{"compound": "Rh", "space_group": "Fm-3m", "system": "Sc on Rh's site at the 1/2⟨110⟩ 60° dislocation, Burgers vector 1/2⟨110⟩, line along ⟨110⟩, glide plane (111), one defect per 8.0 Å of line", "method": "GGA-PBEsol", "distance from Sc to its nearest atom (at the core) [Å]": 2.62, "Löwdin charge of Sc (at the core) [e]": 0.34, "distance of its best site from the core's centre [Å]": 3.0, "excess Voronoi volume of its best site in the clean core [%]": 7.3}